Simulation summary

Ru(10-15) with adsorbed N₂ / rev-vdW-DF2 / shortest N-Ru distance (adsorbate N, surface Ru) 2.03 Å / d_N–N of the adsorbed species 1.32 Å